First-principles data

1. orthorhombic MnFeP (Pnma), double counting: fixed, kelvin: 600: r2SCAN+DMFT at 600 K with a fixed double counting minimum of the magnetic-ion character at the VBM and at the CBM (DMFT, 0 if gapless or if the gap is set by a wide band) 0.00 %
2. Mn$_3$Al$_9$Si (P6$_3$/mmc, #194), double counting: fixed, kelvin: 600: r2SCAN+DMFT at 600 K with a fixed double counting minimum of the magnetic-ion character at the VBM and at the CBM (DMFT, 0 if gapless or if the gap is set by a wide band) 0.00 %
3. Co$_8$Ni$_3$ (C2/m, #12), double counting: fixed, kelvin: 600: r2SCAN+DMFT at 600 K with a fixed double counting minimum of the magnetic-ion character at the VBM and at the CBM (DMFT, 0 if gapless or if the gap is set by a wide band) 0.00 %